Compound  Symmetry  System  Functional  Remark  Energy of substitution [eV]
hexagonal Fe7B3  P6_3mc, hexagonal  sulfur on the boron site, 1 out of 12  HSE  doubtful: it includes the strain energy of another functional's geometry  0.82
rhombohedral Cd7Se3Te4  R3m, rhombohedral  bromine on the tellurium site (site 1 of 4), 1 out of 12  SevenNet-l3i5 (machine-learned potential)  -  -0.51
monoclinic Mo2V2S5Se3  Pm, monoclinic  niobium on the vanadium site (next to 1 S and 5 Se), 1 out of 4  PET-OMat-S (machine-learned potential)  doubtful: it includes the strain energy of another functional's geometry  -0.18
ζ-Cu10Sn3  P6_3/m, hexagonal  nickel on the copper site (site 1 of 4), 1 out of 20  GGA-PBEsol  doubtful  -0.07